First-principles data

K1 O8 P3 [No. 12] was studied in DFT-r2SCAN, where its formation energy from the elements equals -2.30 eV/atom.

As measured, ZnSiO3 (phase not stated) has a formation enthalpy of -294.6 kcal/mol (298 K). Within WC, ZnSiO3 [Amm2] is found to have a formation energy from the elements of -2.17 eV/atom.

Within rev-vdW-DF2, Fe1 Mo1 O6 Pb2 [No. 123] (remark: doubtful: it includes the strain energy of another functional's geometry) is found to have a formation energy from the elements of -1.61 eV/atom.

Within DFT-HSE06, Al5 As5 In1 Sb1 [No. 8] (remark: doubtful: it includes the strain energy of another functional's geometry) is found to have a formation energy from the elements of -0.51 eV/atom.

Within DFT (LDA), Hg1 In1 Sb1 Se1 [No. 160] (remark: doubtful: it includes the strain energy of another functional's geometry) is found to have a formation energy from the elements of -0.17 eV/atom.

Hf2 La2 O5 Se2 [No. 139] was studied in DFT-r2SCAN, where its formation energy from the elements equals -3.45 eV/atom.

Ag2AuIn [P4/mmm] was studied in rSCAN (remark: doubtful: it includes the strain energy of another functional's geometry), where its formation energy from the elements equals -0.11 eV/atom.

ZrSiGe2 [Pmm2] was studied in SCAN (remark: doubtful: it includes the strain energy of another functional's geometry), where its formation energy from the elements equals 0.34 eV/atom.

Within DFT-r2SCAN, Ca1 O6 Se1 Ti1 [No. 162] is found to have a formation energy from the elements of -1.99 eV/atom.

Within DFT-PBEsol, Ba1 Na2 Pb2 Te4 [No. 12] is found to have a formation energy from the elements of -0.74 eV/atom.

Within r2SCAN+SOC, SnSiP2 [I-42d] is found to have a formation energy from the elements of 0.06 eV/atom.

Within MACE-MPA-0 (machine-learned potential), K7 O4 Rb1 [No. 44] is found to have a formation energy from the elements of -1.07 eV/atom.

Co5 Si1 [No. 164] was studied in mBEEF (remark: doubtful: it includes the strain energy of another functional's geometry), where its formation energy from the elements equals -0.24 eV/atom.

Within DFT (LDA), BaAu2Si [P63/mmc] (remark: doubtful: it includes the strain energy of another functional's geometry) is found to have a formation energy from the elements of -0.48 eV/atom.

Cu2 Mo1 O4 [No. 227] was studied in DFT-PBEsol, where its formation energy from the elements equals -1.19 eV/atom.

Within MS0, Be1 Hg2 Se5 Zn2 [No. 160] (remark: doubtful: it includes the strain energy of another functional's geometry) is found to have a formation energy from the elements of -0.47 eV/atom.

Au2In5 [C2/m] was studied in DFT-r2SCAN (remark: doubtful: it includes the strain energy of another functional's geometry), where its formation energy from the elements equals -0.12 eV/atom.

Within DFT-HSE06, F6 Pd1 Sr1 [No. 166] is found to have a formation energy from the elements of -2.42 eV/atom.

Within DFT-r2SCAN, As2 Ca3 Cu3 Sb1 [No. 189] is found to have a formation energy from the elements of -0.81 eV/atom.

Hf3Ga2 [P4/mbm] was studied in DFT-r2SCAN, where its formation energy from the elements equals -0.52 eV/atom.

Hf1 N4 W1 Zr2 [No. 12] was studied in SevenNet-l3i5 (machine-learned potential), where its formation energy from the elements equals -1.25 eV/atom.

GaAl2Bi3 [P3m1] was studied in rSCAN, where its formation energy from the elements equals 0.00 eV/atom.

S3 Sr1 Y2 [No. 164] (P3m1 order with 17% unlike pairs) was studied in r2SCAN-L (remark: doubtful: it includes the strain energy of another functional's geometry), where its formation energy from the elements equals -2.23 eV/atom.

F6 Hf1 Nb1 [No. 225] was studied in WC (remark: doubtful: a missing or small moment may come from starting with too little spin, or none), where its formation energy from the elements equals -3.14 eV/atom.